Crystal  Symmetry  System  Method  DOS near E_F (about ±0.4 eV) [states/eV per atom]
La5TeZn2  I4/mcm, #140  neutral missing Zn atom (v_Zn), supercell size: 32 atoms  DFT (r2SCAN)  1.092